{"formula": "Ba2TlPCl2", "sg": "P-6m2", "case": "neutral Tl-on-Ba antisite, 24-atom cell, from the pure elements", "xc": "AM05", "formation energy [eV]": 2.12}